formula & case & functional & remark & energy of the molecular precursor state relative to the gas-phase molecule plus the empty glass [eV] \\
\hline
amorphous Si$_{36}$N$_{22}$C$_{28}$H$_{54}$ (SiCN:H, [H] = 39 at.%) & reaction Si-H + HF → Si-F + H2 of one molecule with one Si-H bond, for one reaction site picked to give a low-energy transition state, where H bonded to 1 Si is displaced from Si bonded to 1 H, 2 N and 1 C, breaking a 1.5 Å bond & r2SCAN on r2SCAN+rVV10 geometries & not checked against measurements; the glass is a bond-switching model & -0.26 \\